Calculated properties

Compound, Symmetry, Theory, Result, lab value
NbSe2, P63/mmc, vdW-DF-cx, mass density 6.62 g/cm^3; energy relative to competing phases -29 meV atom⁻¹; total density of states (TDOS) at E_F 0.91 per eV per atom, density 6.3 g/cm³ (2H)
TaOCl2, C2/m, r2SCAN+rVV10, mass density 5.59 g/cm^3; energy relative to competing phases -10 meV atom⁻¹; E_coh per atom 5.61 eV per atom, -
Eu2BiO4Cl, No. 99, r2SCAN+rVV10, mass density 7.57 g/cm^3; energy relative to competing phases 20 meV atom⁻¹; E_coh per atom 5.10 eV per atom; total density of states (TDOS) at E_F 0.18 per eV per atom, -
HfAuGa, No. 187, GGA-PBE, mass density 13.31 g/cm^3; energy relative to competing phases -5 meV atom⁻¹; E_coh per atom 4.54 eV per atom; total density of states (TDOS) at E_F 0.31 per eV per atom, -
PtI3Cl, No. 2, r2SCAN+rVV10, mass density 6.36 g/cm^3; energy relative to competing phases 37 meV atom⁻¹; E_coh per atom 2.63 eV per atom, -
B2 HfCo, No. 221, GGA-PBE, mass density 12.39 g/cm^3; E_coh per atom 6.10 eV per atom; total density of states (TDOS) at E_F 0.62 per eV per atom, -
KDyS2, No. 166, rev-vdW-DF2, mass density 4.35 g/cm^3; energy relative to competing phases -181 meV atom⁻¹, -
CaNiBi, Pnma, r²SCAN, mass density 7.73 g/cm^3; energy relative to competing phases 122 meV atom⁻¹; E_coh per atom 3.51 eV per atom; total density of states (TDOS) at E_F 0.57 per eV per atom, -